Computed values

With r2SCAN+rVV10, we obtain for the (20-25) surface of rhombohedral LaPd3H6 (lanthanum palladium hydride) (R3, no. 146) a surface formation energy of 0.9 J m-2.
With r2SCAN+rVV10, we obtain for the (13-3) surface of monoclinic CuHgInTe3 (copper mercury indium telluride) (Cc, no. 9) a surface formation energy of 0.4 J m-2.
Calculations on tetragonal CaCdP4Si2(101) surface (I-4, no. 82) with DFT (r2SCAN) (remark: perhaps lowered by a distortion) yield a surface formation energy of 0.8 J m-2.
Calculations on the (100) surface of Th4B2C5 (C2/m) with DFT (r2SCAN) yield a surface formation energy of 1.6 J m-2.
With DFT (r2SCAN), we obtain for the (21-30) surface of CaCu5-type SrCu5 (P6/mmm) a surface formation energy of 1.1 J m-2.
Calculations on monoclinic ClI3Nb(001) surface (C2/m, no. 12) with r2SCAN+rVV10 yield a surface formation energy of 0.1 J m-2.
Calculations on the (001) surface of tetragonal Nb5GaSb2 (niobium gallium antimonide) (I4/mcm, no. 140) with DFT (r2SCAN) yield a surface formation energy of 1.8 J m-2.
With DFT (r2SCAN), we obtain for the (102) surface of orthorhombic SrMg4Ni intermetallic (Pmma, no. 51) (spin-paired calculation) a surface formation energy of 0.7 J m-2.
Calculations on the (100) surface of cubic La3TiO (lanthanum titanium oxide) (Pm-3m, no. 221) with r2SCAN+rVV10 yield a surface formation energy of 1.0 J m-2.
Calculations on hexagonal N2SiTi3(10-12) surface (P6_3/mmc, no. 194) with DFT (r2SCAN) yield a surface formation energy of 2.0 J m-2.
With DFT (r2SCAN), we obtain for the (021) surface of orthorhombic ZnTi4N3 (zinc titanium nitride) (Cmcm, no. 63) a surface formation energy of 2.0 J m-2.
With DFT (r2SCAN), we obtain for the (121) surface of monoclinic Sc3TaN4 (scandium tantalum nitride) (P2/c, no. 13) a surface formation energy of 1.5 J m-2.